Simulation summary

two-atom system of uncharged He and Ti in free space, lowest electronic state found, relative to the separated-atom limit
functional: scalar-relativistic MP2
remark: not checked against measurements
interaction energy (1.2 Å apart): 5.994 eV
interaction energy (1.3 Å apart): 3.984 eV
interaction energy (1.4 Å apart): 2.726 eV
interaction energy (1.5 Å apart): 1.951 eV
interaction energy (1.6 Å apart): 1.464 eV
interaction energy (1.8 Å apart): 0.988 eV

aluminum (Al) (space group Fm-3m), (111) cleavage with H occupying interstitial sites on the fracture plane, 3.63 H atoms/nm² (1 per 4 primitive surface cells), charge-neutral supercell, cleaved between atomic layers 2.30 Å apart
functional: RPBE on rescaled r²SCAN geometries
change in the relaxed work of separation per H atom (its segregation energy from the crystal to the new surface, negative if it embrittles): -0.55 eV
relative change in the relaxed work of separation (from the pure crystal's): -20.4 %

bare W(110), full inhibitor layer of hexamethyldisilazane (bound by SiMe3(NHSiMe3) → Si2C6H18N* + ½ H2), 1.48 nm² cell, 2.0 molecules per nm²
functional: RPBE//r²SCAN+rVV10
remark: r2SCAN+rVV10 missed its lab check on layers' densities and losses; a molecule has in effect broken; other bonds change too
reaction energy of putting back the most weakly held molecule: 1.86 eV

indium gallium zinc oxide (space group R3m), Er on the In site, ordered structure, neutral defect, directionally averaged
functional: HSE06 (partly with r²SCAN force constants) + T-matrix and Boltzmann transport
remark: the same calculation in r2SCAN missed its lab check; the real, disordered material conducts heat much less well
threshold defect concentration (lowering the lattice thermal conductivity at 300 K by 10%): 8.5e+19 cm⁻³

diamond-cubic germanium, Co_{Ge} defect, net magnetization 1 μB (q = 0), 2 μB (q = -1)
functional: HSE06
remark: may be a broken-symmetry spin state; depends on the cell's size
mass-weighted displacement ΔQ between the charge states (0/-1): 1.67 amu^½ Å
largest displacement of an atom between the charge states (0/-1): 0.06 Å

gaseous GaCl3(AsH3), name: (arsine)trichlorogallium
functional: ωB97M-V//ωB97X-D3(BJ)
Ga 4s share of the extra electron's orbital in the fragmented anion: 36 %
Cl 3p share of the extra electron's orbital in the fragmented anion: 34 %
Ga 4p share of the extra electron's orbital in the fragmented anion: 23 %
share of the extra electron's orbital in the fragmented anion that lies outside the free atoms' occupied shells: 6 %
root-mean-square radius of the extra electron's orbital in the fragmented anion: 2.0 Å

nitrided SiO2 on the 4H-SiC{0001} faces, O atom (bonded to 1 C at 1.44 Å and 1 Si at 1.63 Å with an angle of 133°; 0.7 Å into the amorphous SiO2 from the interface at the C face (000-1) of 4H-SiC) in a stack
functional: r²SCAN ΔSCF on HSE06 geometries
remark: atoms' shifts narrowly missed their lab check; one small model of the interface
core-level O 1s binding-energy shift (relative to the mean line inside the amorphous SiO2): -0.33 eV

Ir(111), with a quarter layer of O in fcc hollows (2×2), C atom (bonded to 3 H and C; one of 2 alike) of intact adsorbed acetylacetone (enol), coverage 0.98 per nm²
functional: RPBE ΔSCF on r²SCAN+rVV10 geometries
remark: its lab check passed, but had no case like this; a bond of the surface opens
core-level C 1s binding energy (from the Fermi level, calibrated to one measured line): 284.25 eV

gaseous ReS2⁺, triplet, cation of: rhenium disulfide
functional: ωB97X-D3(BJ)
remark: a ground state's spin is unsure
Re-S distance (center to ligand): 2.039 Å
S-Re-S angle: 110 degrees

bare Mo(110) surface, reaction Mo(PhEt)2 → C16H19Mo* + H* (by C-H scission; Mo(PhEt)2 = bis(ethylbenzene)molybdenum) at a full inhibitor layer of (dimethylamino)trimethylsilane (bound by SiMe3(NMe2) → SiC5H14N* + ½ H2; 2.0 per nm²), in-plane cell area 1.54 nm², pressure of the gas 10 Pa
functional: transition-state theory on r²SCAN+rVV10
remark: not checked against measurements; a structure isn't fully relaxed; an unconfirmed saddle; assumes that the H is carried off; with estimated vibrations
log10 of the net rate per site in s⁻¹, ignoring competing reactions (150 °C): -5.0
log10 of the net rate per site in s⁻¹, ignoring competing reactions (250 °C): -4.4
log10 of the net rate per site in s⁻¹, ignoring competing reactions (350 °C): -4.0

corundum (alumina), Va_{Al}–Cl_{O} complex, charge +1, spin 1/2, about C1 symmetry, nucleus: Al with 6 O at 1.82 to 2.01 Å, 1.88 Å from the atom with the most spin
functional: PBEsol on HSE06 geometries
remark: the ground state is unsure; the isotropic part lacks core polarization
isotropic ²⁷Al hyperfine coupling a: -10.7 MHz
axial ²⁷Al hyperfine coupling b (A∥ = a + 2b): 1.21 MHz

PtSi (space group Pnma), (001) surface, outer planes as cut: Pt/Si/Si/Pt at depths of 0.0/0.7/1.7/2.3 Å, axes: 5.7 × 3.6 × 6.0 Å
functional: r²SCAN+rVV10//rev-vdW-DF2
remark: not checked against measurements
surface energy: 2.38 J/m2

tellurium grain-boundary diffusion along the CSL Σ5 (210)[001] symmetric tilt boundary in face-centred cubic silver
functional: r2SCAN
remark: this method missed its lab check
migration barrier of the pair of substitutional Te and a vacancy on Ag sites (along [1-20]): 0.58 eV
migration barrier of the Te interstitial or interstitialcy (along [001]): 0.65 eV
migration barrier of the Te interstitial or interstitialcy (along [1-20]): 0.64 eV

gaseous RuCl⁻, quintet, anion of: ruthenium monochloride
functional: PBE0-D3(BJ)//ωB97X-D3(BJ)
remark: the triplet is spin-contaminated, so the true gap may differ much
electronic energy of the triplet relative to the quintet: 0.31 eV

diamond cubic Si (space group Fd-3m), vacancy of Si next to a vacancy of Si, in its lowest form at each charge
functional: DD-r²SCAN
relaxation volume (charge +1, Fermi level at the valence band top): -22.8 Å³
relaxation volume (charge +1, Fermi level at the conduction band bottom): -25.6 Å³
slope of the formation energy with tensile biaxial strain in the (001) plane (charge +1, Fermi level at the valence band top, minimum over orientations): 98 meV/%
slope of the formation energy with tensile biaxial strain in the (001) plane (charge +1, Fermi level at the valence band top, maximum over orientations): 340 meV/%
slope of the formation energy with tensile strain under uniaxial stress along [110] (charge +1, Fermi level at the valence band top, minimum over orientations): 0 meV/%
slope of the formation energy with tensile strain under uniaxial stress along [110] (charge +1, Fermi level at the valence band top, maximum over orientations): 319 meV/%

InLa2Pd2 (space group P4/mbm), r2SCAN lattice parameters and atomic positions
functional: r²SCAN + SOC
ballistic conductance per area (across the (001) plane): 0.389 ×10¹⁵ S/m²
ballistic conductance per area (across the (100) plane): 0.381 ×10¹⁵ S/m²
ballistic conductance per area (across the (110) plane): 0.385 ×10¹⁵ S/m²
ballistic conductance per area (across the (101) plane): 0.408 ×10¹⁵ S/m²
ballistic conductance per area (across the (111) plane): 0.416 ×10¹⁵ S/m²